clean W(110) surface, surface W atom (bonded to H and 10 W, and to N of the adsorbate; 0.1 Å above the adsorbate-free surface's top heavy atom) beside the adsorbed product of the step N2H4 → NHNH2* + H* (N2H4 dissociates at a bond to H), areal coverage of 0.88 per square nanometer by RPBE ΔSCF on r2SCAN+rVV10 geometries (remark: its lab check passed, but had no case like this; the product may have lower forms) → E_B(W 4f7/2) (E_F = 0, calibrated to one experimental line) 31.36 eV, XPS chemical shift of W 4f7/2 from the substrate component -0.03 eV